DFT results

Calculations on TiAuB (space group P-3m1) with r²SCAN yield a volume of 13.1 Å³ per atom.
With r²SCAN, we obtain for alpha-cristobalite silicon dioxide (space group P4₁2₁2) (shear strain of +4.5% between the [001] and [110] directions) an electron effective mass of 0.53 electron masses. As measured, SiO2 (amorphous) has an electron mass of 0.5 m_e (film, tunnelling effective mass, thermally grown thin oxide, Fowler-Nordheim tunnelling).
With rev-vdW-DF2, we obtain for Ge₃Bi₂Se₆ (space group R3m) a density of states within about 0.4 eV of the Fermi level of 0.211 states/eV per atom.
Calculations on CaCu2Se2 (space group P-3m1) with SevenNet-0 (machine-learned potential) yield an elastic constant C44 of 5.74 GPa, a Poisson's ratio (Hill average) of 0.400, a longitudinal speed of sound in a polycrystal of 3.789 km/s, a transverse speed of sound in a polycrystal of 1.550 km/s and an elastic Debye temperature of 192.6 K.
With PET-MAD-S 1.6 (machine-learned potential), we obtain for Y₄N₂STe₂ (space group C2/m) (remark: without LO-TO splitting) a highest zone-center phonon of 635 cm⁻¹.
Calculations on α-CTa2 (space group P-3m1) with LDA+SOC yield a density of states within about 0.2 eV of the Fermi level of 0.208 states/eV per atom and a mean Fermi velocity of 3.302 10⁵ m/s.
With GGA-PBEsol, we obtain for PtMoO₄ (space group Pnc2) a volume of 11.3 Å³ per atom.
Calculations on TaMnPt₆ (space group P4/mmm) with TM yield a magnetic moment of 0.60 μB per atom.
With GFN1-xTB (tight binding), we obtain for NbW7 (space group P4/mmm) (+3.6% uniaxial strain along [110], other dimensions held) an energy relative to the unstrained cell of 27.88 meV/atom and a uniaxial stress, positive in tension of 14.05 GPa.
With EAM (force field), we obtain for PtAu₄Ag₄ (space group I4/mmm) an elastic constant C44 of 51.62 GPa, a Poisson's ratio (Hill average) of 0.390, a longitudinal speed of sound in a polycrystal of 3.530 km/s, a transverse speed of sound in a polycrystal of 1.502 km/s and an elastic Debye temperature of 198.7 K.
Calculations on NbB4 (space group Immm) with N12 yield a formation energy of -0.20 eV per atom.
With HISS, we obtain for yttrium oxytelluride (space group I4/mmm) a calculated smallest direct gap of 3.452 eV.
With r2SCAN+D4, we obtain for As₂SSe₂ (space group C2/m) (pressure: 1 GPa) (remark: doubtful) an onset of strong absorption (10 per μm) of 1.247 eV.
With EAM (force field), we obtain for Cu₇Au₂ (space group P3̄1m) a volume of 13.2 Å³ per atom.
Calculations on orthorhombic barium disilicide (+2.4% (100) biaxial strain) with GGA-PBEsol yield an electron effective mass of 0.35 electron masses.
With r²SCAN, we obtain for PdMoO4 (space group P2/c) a formation energy of -1.49 eV per atom.